Computed values

SiHN(C(CH3)(NCH3))(CH3) adsorbed on Ru(10-15); RPBE//rev-vdW-DF2 (remark: the same calculation in rev-vdW-DF2 missed its lab check; some starts fell apart, so it may be short-lived); energy of formation from CH4(g), NH3(g), SiH4(g) and H2(g) 2.92 eV
orthorhombic NiSi (Pnma), substrate-free layer, 1.34 nm thick, parallel to the (010) plane, 8-layer slab at 300 K, current in the [100] direction; PBEsol on rescaled r2SCAN geometries (remark: not checked against measurements); ballistic conductance per unit width 10.3 G₀/nm; Sharvin conductance per unit cross section GSh/A 0.601 ×10¹⁵ S/m²; bulk-normalized ballistic conductance per area 0.919; conductivity normalised by its bulk value at the same constant τ 0.651
Si, diffusion of the As_Si-v_Si complex, path: the lowest for long-range travel, charge -1; HSE06 (remark: a change of spin could lower the barrier); Em 1.37 eV
monoclinic HfO2 (P21/c), baddeleyite, a < b < c, β = 100°, uniaxial tensile stress along [101]; r2SCAN; true axial stress σt under 6.2% tensile strain 9.23 GPa; true axial stress σt under 7.5% tensile strain 7.02 GPa
bare TiN(100) slab, reaction RuO4 → RuO3* + O* at a full inhibitor layer of pyrrole (bound by pyrrole → C4H4N* + ½ H2; 3.9 per nm²), less one molecule per cell,, 1.78 nm² surface unit cell; r2SCAN+rVV10 (remark: not checked against measurements; other bonds change too; the inhibitors move aside, over an unknown barrier); ΔE_rxn (separated reactants → adsorbed products) -7.90 eV
dissociation of Ta(CH3)(NH3)Cl2* into Ta(CH3)(NH2)Cl2* and H* on N-terminated ε-TaN(10-11); RPBE//rev-vdW-DF2; activation barrier relative to the adsorbed reactant 0.75 eV
gaseous GaMe2Cl⁺, doublet, cation of: chlorodimethylgallium; ωB97X-D3(BJ); Hirshfeld charge on Ga 0.69 e; lowest net Hirshfeld charge of an individual CH₃ ligand 0.09 e; maximum Hirshfeld charge on a single methyl ligand 0.28 e; Hirshfeld charge on Cl -0.06 e; net Hirshfeld spin population at the Ga site 0.14; minimum Hirshfeld spin population on a single methyl ligand 0.12
gas-phase reaction Ge(nacnac)2 → Ge(nacnac) + nacnac, nacnac: N,N'-dimethyl-2,4-pentanediiminato; a collision-limit estimate on r2SCAN-D4//PBE0-D3(BJ) (remark: not checked against measurements; a ground state's spin is unsure); log10 of an upper bound on the high-pressure rate constant in s⁻¹ at 200 °C 7.7; log10 of an upper bound on the high-pressure rate constant in s⁻¹ at 300 °C 10.1; log10 of an upper bound on the high-pressure rate constant in s⁻¹ at 400 °C 11.8
MoO(OH)F2(ads) → MoO2F2(ads) + H(ads) on the Mo(110) surface; RPBE//rev-vdW-DF2; activation barrier relative to the adsorbed reactant 0.86 eV
bare C54-phase TiSi2(001), C atom (bonded to H and 2 C) of intact adsorbed acetylacetone (enol), surface concentration Γ = 0.64 nm⁻²; RPBE ΔSCF on r2SCAN+rVV10 geometries (remark: its lab check passed, but had no case like this; the thin slab distorts; the surface is metastable, as it has a lower form); C 1s BE (vs. EF, one-point calibration to experiment) 284.17 eV
gaseous SnCl2(OtBu), name: (tert-butoxo)dichlorotin; r2SCAN-D4//ωB97X-D3(BJ) (remark: not checked against measurements; the ion is at best metastable); adiabatic ionization energy 8.04 eV
rutile GeO2 (P42/mnm), Ti on the Ge site, minimum-energy configuration at every charge state; r2SCAN (remark: the supercell may bias an open shell's anisotropy; not checked against measurements); ∂E^f/∂ε_biax, (001) plane, tensile ε > 0, q = -1, EF = VBM -80 meV/%; slope of defect formation energy vs. tensile strain, uniaxial stress along [100], charge -1, Fermi level at the valence band edge -21 meV/%